Simulation summary

| Compound | Symmetry | Case | Method | Remark | Directionally averaged hole effective mass (harmonic mean) [m_0] |
|---|---|---|---|---|---|
| La₃N₅O₂Ta₂ | I4/mmm | - | DFT (PBEsol) | - | 0.205 |
| GaO₆Y₃ | Cmc2₁ | -1% isotropic strain within the (001) plane | r2SCAN meta-GGA | doubtful | 2.086 |